Calculated properties

Q: What does rev-vdW-DF2 give for H₂(ads) → 2 H(ads) on Mo(110) with 8.0 preadsorbed H atoms per nm² (1.12 nm² of surface per periodic cell) (remark: this method missed its lab check on clean surfaces' barriers; it may split as it lands)?
A: The activation energy from the adsorbed reactant is 0.06 eV.

Q: What does transition-state theory on HSE06-D3(BJ)//r2SCAN+rVV10 give for the reaction N-H* + AlMe2(OiPr) → N-AlMe2* + iPrOH (AlMe2(OiPr) = isopropoxodimethylaluminium) on non-crystalline Si₃N₄ with 4.3 surface NH₂ and 4.3 surface NH per square nanometer (1.16 nm² supercell, gas pressure 10 Pa) (remark: r2SCAN+rVV10 missed its lab check on sticking probabilities; a lower path may exist; its edge-sharing tetrahedra may be unusually reactive; one patch of a glass that a learned potential made; the slab has a lower form)?
A: The Arrhenius activation energy of the surface reaction starting from the adsorbed state at 250 °C is 0.58 eV, the log10 of the rate constant from the adsorbed state in s⁻¹ at 250 °C is 7.0, the log10 of the rate constant of the reverse reaction in s⁻¹ at 250 °C is 10.2 and the base-10 logarithm of the reactive sticking coefficient, 250 °C is 0.0.

Task: estimate the RPBE + harmonic transition-state theory on rescaled r2SCAN geometries and vibrations result for diffusion of interstitial Cl in RuSi (space group #221) (remark: not checked against measurements; the small cell strains the interstitial, raising its energy; the small cell strains the saddle, raising its energy; most of the impurity would be trapped at vacancies, so a measured diffusivity would be lower).
Answer: log10 diffusivity (m²/s, T = 100 °C) -14.9, log10 diffusivity (m²/s, T = 400 °C) -11.2, log10 diffusivity (m²/s, T = 800 °C) -9.5, diffusion E_a (local Arrhenius slope, 400 °C) 0.61 eV and base-10 logarithm of the Arrhenius prefactor for diffusion in m²/s at 400 °C -6.6

Task: estimate the PBE0-D3(BJ) on r2SCAN+rVV10 geometries result for the reaction Si-O + H2O → Si-OH + H-O of one molecule with one Si-O bond in non-crystalline Al₂SiO₅ (single site picked for low TS energy, d(Si–O) = 1.61 Å, attacked Si coordination 4 O, leaving O coordination 1 Si + 1 Al, ∠Si–O–Al = 122°) (remark: a learned potential made the glass; the attacked bond doesn't fully break).
Answer: calculated gamma-point energy gap of the simulation cell at the TS geometry 6.58 eV and calculated E_g(Γ) of the product cell 6.72 eV

Q: What does RPBE on r2SCAN+rVV10 geometries give for the Al(111)/Pca2_1-Hf₀.₅Zr₀.₅O₂(111)/Al(111) junction in short circuit (6-cation-layer film, cation-ordered, fcc Al electrodes strained to the film's lattice, monodomain, sharp interfaces, polarization referenced to the cubic fluorite phase) (remark: the same calculation in HSE06 missed its lab check)?
A: The Φ_n (P pointing away from the interface) is 0.87 eV, the n-type SBH (polarization into the interface) is 0.95 eV, the hole barrier height for polarization directed away from the interface is 3.26 eV and the Schottky barrier for holes Φ_Bp (P toward the contact) is 3.18 eV.

Q: What does HSE06 give for the N_O defect in a-In-Ga-Zn-O with a cation ratio of In:Ga:Zn = 1:3:2 (O site originally coordinated by two Ga at 1.82 and 1.88 Å and one Zn at 1.94 Å) (remark: a learned potential made the glass; not checked against measurements, and a related check on crystals missed; one site in one model)?
A: The energy of the oxygen vacancy filling reaction with half a molecule of N₂ (defect charge 0 unfilled and -1 filled, Fermi level at the conduction band minimum, negative if favoured) is 0.06 eV and the energy of the oxygen vacancy filling reaction with half a molecule of N₂ (defect charge +2 unfilled and -1 filled, Fermi level at the conduction band minimum, negative if favoured) is -1.26 eV.

Task: estimate the RPBE//rev-vdW-DF2 result for N₂H₄* dissociation to 2 NH₂* on the Rh(111) surface covered with 3.0 CH₂CHCH₂ per nm² (1.01 nm² of surface per periodic cell) (remark: any barrier to entering the layer is left out).
Answer: apparent activation barrier, referenced to the gas-phase reactant 0.57 eV

Task: estimate the r2SCAN+rVV10 result for the Pt(111)/Pca2_1-HfO₂(111)/Pt(111) junction in short circuit (film: 6 cation layers, single domain, electrodes: FCC Pt strained to film, interfaces: abrupt, polarization reference: cubic fluorite) (remark: not checked against measurements; an electrode reconstructed).
Answer: normal component of the zero-field polarization for the geometry of the film's central layers, measured from centrosymmetric cubic fluorite 32.9 μC/cm², electric displacement at the centre of the film 33.2 μC/cm² and perpendicular strain ε_⊥ at the centre of the film, measured from bulk with the same in-plane lattice 0.0 %

Task: estimate the ωB97X-D3(BJ) result for gaseous C(OH)2 (name: dihydroxocarbon).
Answer: central atom–ligand distance d(C–O) 1.322 angstrom and ∠O–C–O 105 °

Q: What does optB88-vdW on rev-vdW-DF2 geometries give for an ordered monolayer of the phosphonic acid C18H39O3P (R-PO(OH)2 → RPO3* + H2, R = octadecyl) on uncoated TiN(100) substrate (Γ = 4.48 molecules nm⁻², 2/cell) (remark: not checked against measurements; includes a rearrangement of the surface)?
A: The energy change per molecule on reaction of the gas with the uncoated surface (negative if energy is released) is -4.89 eV.

Q: What does r2SCAN+rVV10 give for an O atom (bonded to C, and to Al of the surface) of intact adsorbed EtCOOH on clean α-Al₂O₃(0001) slab (adsorbed at an areal density of 0.73/nm²) (remark: at best metastable, as a reacted form is lower)?
A: The oxygen–carbon bond length is 1.24 angstrom, the O(adsorbate)-Al(surface) bond distance is 1.87 angstrom and the z coordinate relative to the highest non-hydrogen atom of the slab without adsorbate is 2.2 angstrom.

Q: What does LAK on r2SCAN geometries give for an O atom (neighbours Ga at 1.87 Å (which has 4 O), Ga at 2.00 Å (4 O), In at 2.32 Å (6 O), In at 2.39 Å (5 O); 2.94 Å from the defect) at an O vacancy (charge +1; the missing O was bonded to 1 In and 2 Ga; nearest metals In at 2.0 Å, Ga at 2.0 Å, Ga at 3.1 Å, Ga at 3.1 Å and Ga at 3.5 Å) in amorphous ternary oxide containing indium and gallium in a mole ratio of 1 to 5 (remark: not checked against measurements; a learned potential made the glass; this form is never the stable one in HSE06)?
A: The ¹⁷O isotropic hyperfine coupling constant is -93.0 MHz, the principal ¹⁷O HFCC (smallest in magnitude) is -83.0 MHz, the principal ¹⁷O hyperfine coupling constant of intermediate magnitude is -83.0 MHz and the largest-magnitude ¹⁷O A-tensor principal component is -114 MHz.

Q: What does ωB97M-V//PBE0-D3(BJ) give for the gas-phase reaction MoCl2(NH2)3 → MoCl(NH2)3 + Cl (remark: a ground state's spin is unsure)?
A: The bond dissociation energy at 298 K (as an enthalpy) is 317.9 kJ mol⁻¹, the Gibbs free energy of reaction at 298 K and 1 bar is 271 kJ mol⁻¹, the Gibbs free energy of reaction at 500 K and 1 bar is 238 kJ mol⁻¹ and the Gibbs free energy of reaction at 700 K and 1 bar is 206 kJ mol⁻¹.

Task: estimate the HSE06 on r2SCAN geometries result for an O atom (bonded to 2 In and 2 Zn; 3.62 Å from the defect) at an O vacancy holding one H (charge -1; as H on metal; the missing O was bonded to 1 Ga and 2 Zn; nearest metals Ga at 1.6 Å, Zn at 2.4 Å, Zn at 2.8 Å, Zn at 3.3 Å and Ga at 3.3 Å) in low-density non-crystalline InGaZnO₄ (mass density 5.53 g/cm³) (remark: such values missed their lab check; a learned potential made the glass; metals trap two of the electrons, and in HSE06 such forms are almost never as stable as charge +1).
Answer: electric quadrupole coupling constant C_Q of the O-17 nucleus 1.42 MHz

Q: What does r2SCAN give for Si (space group #227) (tensile axis [100], superimposed isotropic tension held at 2 GPa, remaining stresses relaxed, with the hydrostatically expanded crystal as the stress and strain reference)?
A: The dilatation at 1% applied strain in tension is 0.5 %, the dilatation at 2.5% applied strain in tension is 1.3 %, the dilatation at 5% applied strain in tension is 2.7 %, the dilatation at 7.5% applied strain in tension is 4.2 %, the dilatation at 10% applied strain in tension is 5.8 % and the dilatation at 12.5% applied strain in tension is 7.6 %.

Q: What does ωB97M-V/SMD//B3LYP-D4 give for the aqueous oxidation of the Ge-Sn bond of GeF3-SnH3 (a cluster model of GeSn) by peracetic acid (3 further explicit waters, etchant at 1 mol/L, multistep oxidation) (remark: this method missed its lab check; the change with temperature is unreliable)?
A: The activation free energy at 80 °C (largest rise from the reactants or any earlier minimum, on or off the pathway) is 88.1 kJ mol⁻¹ and the base-10 logarithm of the per-bond Eyring rate in s⁻¹ at 80 °C and an etchant concentration of 1 mol L⁻¹ is -0.2.